MACE-MPA-0 (machine-learned potential) predicts that AlB2-type WB2 has a modulus of rigidity (Hill average) of 140.0 GPa, a polycrystalline Young's modulus (Hill) of 356.0 GPa, a C11 of 544.2 GPa, a C12 of 133.9 GPa, a C13 of 143.1 GPa and a C33 of 419.3 GPa.
SevenNet-l3i5 (machine-learned potential) predicts that LiMn3C in Pm-3m has a vL (polycrystal) of 7.184 km s⁻¹, a vt (polycrystal) of 3.435 km s⁻¹ and a Debye temperature from elastic wave velocities of 503.1 K.